Sn2BaCs2S4 (C2/m)
functional: DFT (PBEsol)
mean electron mass: 0.39 m_e

ZrTe2 (C2/m), (110)-oriented surface, 10.7 Å thick
functional: DFT (PBEsol)
calculated band gap: 0.00 eV

SnTe5 (P2/m), (100)-oriented surface, 21.9 Å thick
functional: r2SCAN meta-GGA
mean distance to the nearest neighbour: 2.942 Å
distance between the film's outermost nuclei: 20.42 Å
shortest distance between two atoms: 2.804 Å

Bi2TiHf3P2 (P3m1), Sb_Bi (next to 6 Hf), 1/8 substitution
functional: rev-vdW-DF2
density of states within about 0.4 eV of the Fermi level: 0.361 states/eV per atom

CmCl3 (P63/m), (10-10) surface, 19.1 Å film
functional: HSE06 hybrid DFT
ionization energy: 8.49 eV

CuAgTeO (P4/nmm), (100)-oriented surface, 11.3 Å thick
functional: r2SCAN meta-GGA
mean distance to the nearest neighbour: 2.297 Å
distance between the film's outermost nuclei: 10.76 Å
shortest distance between two atoms: 1.876 Å

Fe2CoNi3 (P-3m1), (11-20) surface, 3.7 Å film
functional: HSE06 hybrid DFT
remark: doubtful: the cells may be in different spin or electronic states, so their differences needn't come from the stated change
density of states within about 0.2 eV of the Fermi level: 0.180 states/eV per atom
spin polarisation near the Fermi level: 1.11 %
largest spin moment on one atom: 3.312 μB

chalcopyrite ZnGeP2 (I-42d), B_Ge, 1/8 substitution
functional: r2SCAN meta-GGA
substitution energy: 0.94 eV

Nb2Ta4HfC7 (C2/m)
functional: r2SCAN meta-GGA
lattice constant a: 13.85 Å
lattice constant b: 3.173 Å
lattice constant c: 7.784 Å

RhInBr6 (C2), 2D form, 2-layer-thick film
functional: sX-LDA
calculated band gap: 3.10 eV

WAs (I41md), (110) surface, 7.1 Å film
functional: r²SCAN+rVV10
density of states within about 0.2 eV of the Fermi level: 0.504 states/eV per atom

Cu2LaSrSb2 (P-3m1)
functional: DFT (PBEsol)
density of states within about 0.2 eV of the Fermi level: 0.371 states/eV per atom
shear modulus (Hill average): 39.54 GPa
Young's modulus (Hill average): 98.72 GPa
elastic constant C11: 140.0 GPa
elastic constant C12: 49.20 GPa
elastic constant C13: 37.88 GPa

AlAg4Au (Cmmm), (010)-oriented surface, 12.5 Å thick
functional: MACE-MPA-0 (machine-learned potential)
surface energy: 0.87 J/m2

SnAg3Mg4 (R-3m), (11-20)-oriented surface, 9.5 Å thick
functional: DFT-LDA
remark: doubtful
density of states within about 0.2 eV of the Fermi level: 0.359 states/eV per atom

Al2PAs (R3m), V_As× (site 1 of 4), 48-atom host supercell
functional: HSE06 hybrid DFT
calculated widest gap near the Fermi level: 0.851 eV
calculated gap between filled and empty levels: 0.000 eV
net spin moment of the cell: 1 μB
largest spin moment on one atom: 0.073 μB

Mo4W4Si12GeC19 (R3m)
functional: rev-vdW-DF2
density of states within about 0.4 eV of the Fermi level: 0.380 states/eV per atom

PtK2TeSe (C2/m)
functional: HSE06 hybrid DFT
energy of formation: -1.00 eV/atom

VW (Imma), (001) surface, 4.3 Å film
functional: PET-OMAD-S (machine-learned potential)
surface energy: 3.05 J/m2

Ga2In3MgO8 (Imm2)
functional: HSE06 hybrid DFT
density of states within about 0.4 eV of the Fermi level: 0.082 states/eV per atom

Mo4Ta3 (R-3m)
functional: DFT (PBEsol)
elastic constant C33: 352.9 GPa
elastic constant C44: 126.7 GPa
Poisson's ratio (Hill average): 0.313
longitudinal speed of sound in a polycrystal: 5.394 km/s
transverse speed of sound in a polycrystal: 2.813 km/s
elastic Debye temperature: 370.3 K

Mg6VFeO8 (P4/mmm), neutral O vacancy (next to 1 Fe, 4 Mg and 1 V), 32-atom cell, from the pure elements
functional: r2SCAN meta-GGA
remark: doubtful: the run may have ended in a false, metastable or unconverged electronic or spin state
defect formation energy: 6.12 eV

Sc2C (P-3m1)
functional: DFT (PBEsol)
energy of formation: -0.46 eV/atom

Sb2Se2Te (R-3m), Br_Te, 1/7 substitution
functional: HSE06+D3(BJ)
calculated widest gap near the Fermi level: 0.685 eV
calculated gap between filled and empty levels: 0.000 eV

Hf3Si2 (P4/mbm), Rh_Si, 1/12 substitution
functional: DFT-LDA
density of states within about 0.4 eV of the Fermi level: 0.724 states/eV per atom

ThOI2 (R3m), La_Th, 1/7 substitution
functional: HSE06+D3(BJ)
remark: doubtful: the k-mesh, or the interpolation on it, may be too coarse
calculated widest gap near the Fermi level: 2.369 eV

GaMn (R-3m), Pb_Ga (site 2 of 3), 1/13 substitution
functional: r2SCAN meta-GGA
remark: doubtful
net spin moment of the cell: 38.16 μB

CuAu3Ba2As4 (C222), Li_Au (5-fold site), 1/9 substitution
functional: vdW-DF-cx
remark: doubtful: it includes the strain energy of another functional's geometry
substitution energy: -0.69 eV

InZnAsTe (R3m)
functional: DFT (PBEsol)
shear modulus (Hill average): 24.59 GPa
Young's modulus (Hill average): 63.77 GPa
elastic constant C11: 91.74 GPa
elastic constant C12: 35.90 GPa
elastic constant C13: 29.74 GPa

GaMoO4F (P4/nmm), (001) surface, 8.0 Å film
functional: r2SCAN meta-GGA
mean distance to the nearest neighbour: 1.792 Å
distance between the film's outermost nuclei: 6.130 Å
shortest distance between two atoms: 1.756 Å

MgCd2S3 (Immm), (010) surface, 10.7 Å film
functional: r2SCAN meta-GGA
surface energy: 0.42 J/m2

AgCo (P-3m1), Au_Ag (site 3 of 3), 4.17% Au-doped
functional: r2SCAN meta-GGA
density of states within about 0.4 eV of the Fermi level: 0.676 states/eV per atom
spin polarisation near the Fermi level: -58.51 %
net spin moment of the cell: 45.28 μB
largest spin moment on one atom: 2.014 μB

Sc2TaBC (C2)
functional: HSE06 hybrid DFT
calculated band gap: 0.00 eV